When a metal with a share of the trapped electrons at an O vacancy holding one H (charge -1; with two electrons trapped on metals) in underdense amorphous InGaZnO<sub>4</sub> of density 5.24 g/cm³ is calculated with HSE06 ΔSCF on r²SCAN geometries (remark: not checked against measurements; a learned potential made the glass; some sites may ionize in a larger cell; some sites include a lasting rearrangement of the glass; most sites are probably less stable than at charge +1), the 1σ of the In 3d CLS (N = 28 sites with In as that atom) is 0.41 eV. When a metal with a share of the trapped electrons at interstitial H (charge -1; with two electrons trapped on metals) in amorphous multicomponent oxide with In, Ga and Zn cations in a mole ratio of 1:1:2 is calculated with HSE06 ΔSCF on r²SCAN geometries (remark: not checked against measurements; a learned potential made the glass; most sites may ionize in a larger cell; some sites aren't minima in HSE06; most sites include a lasting rearrangement of the glass; most sites are probably less stable than at charge +1), the 1σ of the In 3d CLS (N = 29 sites with In as that atom) is 0.36 eV.